Compound & System & Theory & Remark & Result \\
\hline
the reaction Al(CH3)Br2* → Al(CH3)Br* + Br* on Al-terminated Al3Ti(110) & - & harmonic transition-state theory on r²SCAN+rVV10//rev-vdW-DF2 & the same calculation in rev-vdW-DF2 missed its lab check on barriers & base-10 logarithm of the forward reaction rate constant in s⁻¹ at 200 °C 11.0; base-10 logarithm of the forward reaction rate constant in s⁻¹ at 300 °C 11.3; base-10 logarithm of the forward reaction rate constant in s⁻¹ at 400 °C 11.5; log10 of the reverse reaction rate per site in s⁻¹ at unit coverages and 300 °C 12.2; log10 of the reactive uptake coefficient per gas-surface collision at T = 300 °C 0.0 \\
MoO(NH$_2$)Cl* decomposition to MoO(NH)Cl* + H* over Mo/N-terminated β-Mo$_2$N(001) & - & harmonic transition-state theory on r²SCAN+rVV10//rev-vdW-DF2 & the same calculation in rev-vdW-DF2 missed its lab check on barriers & base-10 logarithm of the forward reaction rate constant in s⁻¹ at 200 °C -1.6; base-10 logarithm of the forward reaction rate constant in s⁻¹ at 300 °C 1.0; base-10 logarithm of the forward reaction rate constant in s⁻¹ at 400 °C 2.8; log10 of the reverse reaction rate per site in s⁻¹ at unit coverages and 300 °C 2.2 \\
dissociation of TaH$_2$* into TaH* and H* on N-terminated ε-TaN(10-11) & - & harmonic transition-state theory on optB88-vdW//rev-vdW-DF2 & the same calculation in rev-vdW-DF2 missed its lab check on barriers; no saddle, as the path falls straight to the products & base-10 logarithm of the forward reaction rate constant in s⁻¹ at 200 °C 8.2; base-10 logarithm of the forward reaction rate constant in s⁻¹ at 300 °C 9.0; base-10 logarithm of the forward reaction rate constant in s⁻¹ at 400 °C 9.6; log10 of the reverse reaction rate per site in s⁻¹ at unit coverages and 300 °C 9.1 \\
reaction Rh(Me-amd)* → Rh(CH3NC(CH3)NCH2)* + H* on Rh(111) & Me-amd: N,N'-dimethylacetamidinate & harmonic transition-state theory on r²SCAN+rVV10//rev-vdW-DF2 & the same calculation in rev-vdW-DF2 missed its lab check on barriers; the slab's lower magnetic state isn't used & base-10 logarithm of the forward reaction rate constant in s⁻¹ at 200 °C 9.1; base-10 logarithm of the forward reaction rate constant in s⁻¹ at 300 °C 9.7; base-10 logarithm of the forward reaction rate constant in s⁻¹ at 400 °C 10.1; log10 of the reverse reaction rate per site in s⁻¹ at unit coverages and 300 °C 5.2 \\
reaction Al(N(CH3)2)2(CH3O)* → Al(N(CH3)2)(CH3O)* + N(CH3)2* on Al-terminated Al3Ta(110) & - & harmonic transition-state theory on rev-vdW-DF2 & this method missed its lab check on barriers & base-10 logarithm of the forward reaction rate constant in s⁻¹ at 200 °C 4.7; base-10 logarithm of the forward reaction rate constant in s⁻¹ at 300 °C 6.4; base-10 logarithm of the forward reaction rate constant in s⁻¹ at 400 °C 7.6; log10 of the reverse reaction rate per site in s⁻¹ at unit coverages and 300 °C 9.6; log10 of the reactive uptake coefficient per gas-surface collision at T = 300 °C 0.0 \\
surface reaction Al(N(CH$_3$)$_2$)3Cl(ads) → Al(N(CH$_3$)$_2$)2Cl(ads) + N(CH$_3$)$_2$(ads) on IrAl(110) with mixed Al/Ir termination & - & harmonic transition-state theory on RPBE//rev-vdW-DF2 & DFT didn't follow the whole path & base-10 logarithm of the forward reaction rate constant in s⁻¹ at 200 °C 7.7; base-10 logarithm of the forward reaction rate constant in s⁻¹ at 300 °C 8.6; base-10 logarithm of the forward reaction rate constant in s⁻¹ at 400 °C 9.2; log10 of the reverse reaction rate per site in s⁻¹ at unit coverages and 300 °C 0.4 \\
reaction SiOC(CH3)(CHC(CH3)(O))* → acac* + Si* on Ni/Si-terminated NiSi(111) & acac: acetylacetonate & harmonic transition-state theory on optB88-vdW//rev-vdW-DF2 & the same calculation in rev-vdW-DF2 missed its lab check on barriers; the surface itself rearranges; the barrier may be too low, as DFT didn't follow the whole path & base-10 logarithm of the forward reaction rate constant in s⁻¹ at 200 °C 6.6; base-10 logarithm of the forward reaction rate constant in s⁻¹ at 300 °C 7.7; base-10 logarithm of the forward reaction rate constant in s⁻¹ at 400 °C 8.4; log10 of the reverse reaction rate per site in s⁻¹ at unit coverages and 300 °C 3.6 \\
*CH$_3$CCH$_2$ → *CH$_3$CCH + *H on theta-CuAl$_2$(001) (Al-terminated) & - & harmonic transition-state theory on r²SCAN+rVV10//rev-vdW-DF2 & the same calculation in rev-vdW-DF2 missed its lab check on barriers & base-10 logarithm of the forward reaction rate constant in s⁻¹ at 200 °C 1.7; base-10 logarithm of the forward reaction rate constant in s⁻¹ at 300 °C 3.8; base-10 logarithm of the forward reaction rate constant in s⁻¹ at 400 °C 5.2; log10 of the reverse reaction rate per site in s⁻¹ at unit coverages and 300 °C 6.7 \\
reaction CH$_2$NC(CH$_3$)NC* + O* → CHNC(CH$_3$)NC* + OH* on the Ru(10-15) surface & - & harmonic transition-state theory on r²SCAN+rVV10//rev-vdW-DF2 & the same calculation in rev-vdW-DF2 missed its lab check on barriers & log10 of the forward reaction rate per site in s⁻¹ at unit coverages and 200 °C -4.2; log10 of the forward reaction rate per site in s⁻¹ at unit coverages and 300 °C -1.2; log10 of the forward reaction rate per site in s⁻¹ at unit coverages and 400 °C 1.0; log10 of the reverse reaction rate per site in s⁻¹ at unit coverages and 300 °C 0.0 \\
the reaction COOH* → CO* + OH* on Si-terminated CoSi2(111) & - & harmonic transition-state theory on rev-vdW-DF2 & this method missed its lab check on barriers & base-10 logarithm of the forward reaction rate constant in s⁻¹ at 200 °C 6.1; base-10 logarithm of the forward reaction rate constant in s⁻¹ at 300 °C 7.4; base-10 logarithm of the forward reaction rate constant in s⁻¹ at 400 °C 8.3; log10 of the reverse reaction rate per site in s⁻¹ at unit coverages and 300 °C -1.6 \\
CH$_3$CH* → CH$_3$C* + H* on the Si-terminated Mo$_5$Si$_3$(110) surface & - & harmonic transition-state theory on optB88-vdW//rev-vdW-DF2 & the same calculation in rev-vdW-DF2 missed its lab check on barriers & base-10 logarithm of the forward reaction rate constant in s⁻¹ at 200 °C 7.6; base-10 logarithm of the forward reaction rate constant in s⁻¹ at 300 °C 8.6; base-10 logarithm of the forward reaction rate constant in s⁻¹ at 400 °C 9.2; log10 of the reverse reaction rate per site in s⁻¹ at unit coverages and 300 °C 4.7 \\
the reaction CHCCHO* → HCO* + CHC* on Co(0001) & - & harmonic transition-state theory on rev-vdW-DF2 & this method missed its lab check on barriers & base-10 logarithm of the forward reaction rate constant in s⁻¹ at 200 °C 5.0; base-10 logarithm of the forward reaction rate constant in s⁻¹ at 300 °C 6.5; base-10 logarithm of the forward reaction rate constant in s⁻¹ at 400 °C 7.5; log10 of the reverse reaction rate per site in s⁻¹ at unit coverages and 300 °C 8.8; log10 of the reactive uptake coefficient per gas-surface collision at T = 300 °C 0.0 \\
AlH$_3$* dissociation to AlH$_2$* + H* on the NiAl(110) surface exposing both Al and Ni & - & harmonic transition-state theory on rev-vdW-DF2 & this method missed its lab check on barriers & base-10 logarithm of the forward reaction rate constant in s⁻¹ at 200 °C 13.0; base-10 logarithm of the forward reaction rate constant in s⁻¹ at 300 °C 13.1; base-10 logarithm of the forward reaction rate constant in s⁻¹ at 400 °C 13.1; log10 of the reverse reaction rate per site in s⁻¹ at unit coverages and 300 °C 10.7; log10 of the reactive uptake coefficient per gas-surface collision at T = 300 °C 0.0 \\
CH$_3$CHCH* decomposition to CH$_3$CCH* + H* on the Si termination of C49-TiSi$_2$(021) in the a < c < b cell setting & - & harmonic transition-state theory on rev-vdW-DF2 & this method missed its lab check on barriers & base-10 logarithm of the forward reaction rate constant in s⁻¹ at 200 °C 4.0; base-10 logarithm of the forward reaction rate constant in s⁻¹ at 300 °C 5.5; base-10 logarithm of the forward reaction rate constant in s⁻¹ at 400 °C 6.6; log10 of the reverse reaction rate per site in s⁻¹ at unit coverages and 300 °C 7.2 \\
decomposition of surface-bound CH$_3$CH(CH$_3$)NCH to surface-bound CH$_3$CH(CH$_3$)NC and hydrogen adatom on Ni(111) & - & harmonic transition-state theory on RPBE//rev-vdW-DF2 & - & base-10 logarithm of the forward reaction rate constant in s⁻¹ at 200 °C 8.1; base-10 logarithm of the forward reaction rate constant in s⁻¹ at 300 °C 9.1; base-10 logarithm of the forward reaction rate constant in s⁻¹ at 400 °C 9.8; log10 of the reverse reaction rate per site in s⁻¹ at unit coverages and 300 °C 3.4 \\
the reaction CHCHCHC* + O* → CCHCHC* + OH* on Ir(111) & - & harmonic transition-state theory on RPBE//rev-vdW-DF2 & - & log10 of the forward reaction rate per site in s⁻¹ at unit coverages and 200 °C -1.0; log10 of the forward reaction rate per site in s⁻¹ at unit coverages and 300 °C 1.5; log10 of the forward reaction rate per site in s⁻¹ at unit coverages and 400 °C 3.3; log10 of the reverse reaction rate per site in s⁻¹ at unit coverages and 300 °C 0.9 \\